Calculations on an O vacancy neighboring substitutional N on the O site in α-SnO (P4/nmm) (net charge +1 e) with DFT (r2SCAN) (remark: such values missed their lab check) yield an initial-state ΔE_B(O 1s), defective minus perfect crystal, for a single atom 4.9 Å from the defect centre (lower signed value of 2 site types there) of 0.06 eV and an initial-state chemical shift of the oxygen 1s binding energy, referenced to the perfect lattice, for the atom with the higher value of 2 distinct kinds lying 4.9 Å from the centre of the defect of 0.43 eV.

With DFT (r2SCAN), we obtain for H at an interstitial site neighboring substitutional Mg on the Sc site in C-type Sc2O3 (0 charge state, on the scandium site with 6 oxygen neighbors between 2.08 and 2.16 Å) (remark: such values missed their lab check) an O 1s XPS binding energy shift from the pristine host (initial-state approximation, one atom 1.4 Å away from the defect center) of 1.08 eV, an O 1s XPS binding energy shift from the pristine host (initial-state approximation, one atom 1.6 Å away from the defect center) of 0.02 eV, an O 1s XPS binding energy shift from the pristine host (initial-state approximation, one atom 2.5 Å away from the defect center) of -0.34 eV, an initial-state ΔE_B(O 1s), defective minus perfect crystal, for a single atom 2.6 Å from the defect centre (lower signed value of 2 site types there) of -0.36 eV, an initial-state chemical shift of the oxygen 1s binding energy, referenced to the perfect lattice, for the atom with the higher value of 2 distinct kinds lying 2.6 Å from the centre of the defect of -0.20 eV and an O 1s XPS binding energy shift from the pristine host (initial-state approximation, one atom 2.8 Å away from the defect center) of -0.27 eV.

With DFT (r2SCAN), we obtain for substitutional Sb on the Ge site neighboring substitutional F on the O site in rutile GeO2 (P4_2/mnm) (net charge 0 e) (remark: such values missed their lab check) an O 1s core-electron binding energy shift ΔCEBE referenced to defect-free bulk (initial-state model, mean of 2 atoms at a distance of 2.8 Å from the defect centre) of 0.02 eV, an O 1s XPS binding energy shift from the pristine host (initial-state approximation, one atom 3.2 Å away from the defect center) of 0.01 eV, an O 1s core-electron binding energy shift ΔCEBE referenced to defect-free bulk (initial-state model, mean of 2 atoms at a distance of 3.3 Å from the defect centre) of 0.04 eV, an O 1s XPS binding energy shift from the pristine host (initial-state approximation, one atom 3.4 Å away from the defect center) of 0.00 eV and an O 1s XPS binding energy shift from the pristine host (initial-state approximation, one atom 4.3 Å away from the defect center) of 0.40 eV.

With DFT (r2SCAN), we obtain for substitutional Ti on the Hf site neighboring substitutional Sc on the Hf site in ordered Hf0.5Zr0.5O2 (Pc) (polar orthorhombic phase, alternating Hf/Zr (001) layers, charge state -1) (remark: such values missed their lab check) an initial-state ΔE_B(O 1s), defective minus perfect crystal, for a single atom 4.0 Å from the defect centre (lower signed value of 2 site types there) of -0.32 eV and an initial-state chemical shift of the oxygen 1s binding energy, referenced to the perfect lattice, for the atom with the higher value of 2 distinct kinds lying 4.0 Å from the centre of the defect of -0.21 eV.

With DFT (r2SCAN), we obtain for Ti on Mg's site next to interstitial H in MgO (Fm-3m) (charge +1) (remark: such values missed their lab check) an O 1s core-electron binding energy shift ΔCEBE referenced to defect-free bulk (initial-state model, mean of 3 atoms at a distance of 1.9 Å from the defect centre) of 0.94 eV, an O 1s core-electron binding energy shift ΔCEBE referenced to defect-free bulk (initial-state model, mean of 3 atoms at a distance of 2.6 Å from the defect centre) of 0.99 eV and an O 1s XPS binding energy shift from the pristine host (initial-state approximation, one atom 2.8 Å away from the defect center) of 0.44 eV.

Calculations on an O vacancy neighboring substitutional Sr on the La site in A-La2O3 (q = -1, O site (6 × La, 2.73 Å)) with DFT (r2SCAN) (remark: such values missed their lab check) yield an O 1s core-electron binding energy shift ΔCEBE referenced to defect-free bulk (initial-state model, mean of 2 atoms at a distance of 2.5 Å from the defect centre) of -0.29 eV, an O 1s XPS binding energy shift from the pristine host (initial-state approximation, one atom 3.1 Å away from the defect center) of -0.08 eV, an O 1s core-electron binding energy shift ΔCEBE referenced to defect-free bulk (initial-state model, mean of 2 atoms at a distance of 3.2 Å from the defect centre) of -0.18 eV, an O 1s XPS binding energy shift from the pristine host (initial-state approximation, one atom 3.5 Å away from the defect center) of -0.27 eV, an O 1s XPS binding energy shift from the pristine host (initial-state approximation, one atom 3.7 Å away from the defect center) of -0.11 eV and an O 1s XPS binding energy shift from the pristine host (initial-state approximation, one atom 3.8 Å away from the defect center) of -0.27 eV.

Calculations on Ca on Al's site next to F on O's site in α-Al2O3 (R-3c) (charge 0) with DFT (r2SCAN) (remark: such values missed their lab check) yield an O 1s XPS binding energy shift from the pristine host (initial-state approximation, one atom 3.0 Å away from the defect center) of 0.20 eV, an initial-state ΔE_B(O 1s), defective minus perfect crystal, for a single atom 3.2 Å from the defect centre (lower signed value of 2 site types there) of -0.62 eV, an initial-state chemical shift of the oxygen 1s binding energy, referenced to the perfect lattice, for the atom with the higher value of 2 distinct kinds lying 3.2 Å from the centre of the defect of 0.16 eV, an O 1s XPS binding energy shift from the pristine host (initial-state approximation, one atom 3.3 Å away from the defect center) of 0.16 eV and an O 1s XPS binding energy shift from the pristine host (initial-state approximation, one atom 3.4 Å away from the defect center) of 0.13 eV.

With DFT (r2SCAN), we obtain for substitutional Ti on the Hf site neighboring substitutional In on the Hf site in monoclinic HfO2 (net charge -1 e) (remark: such values missed their lab check) an O 1s XPS binding energy shift from the pristine host (initial-state approximation, one atom 3.0 Å away from the defect center) of -0.37 eV, an O 1s XPS binding energy shift from the pristine host (initial-state approximation, one atom 3.1 Å away from the defect center) of -0.43 eV, an O 1s XPS binding energy shift from the pristine host (initial-state approximation, one atom 3.2 Å away from the defect center) of -0.18 eV, an O 1s XPS binding energy shift from the pristine host (initial-state approximation, one atom 3.6 Å away from the defect center) of -0.18 eV, an O 1s XPS binding energy shift from the pristine host (initial-state approximation, one atom 3.9 Å away from the defect center) of -0.48 eV and an initial-state ΔE_B(O 1s), defective minus perfect crystal, for a single atom 4.1 Å from the defect centre (lower signed value of 2 site types there) of -0.43 eV.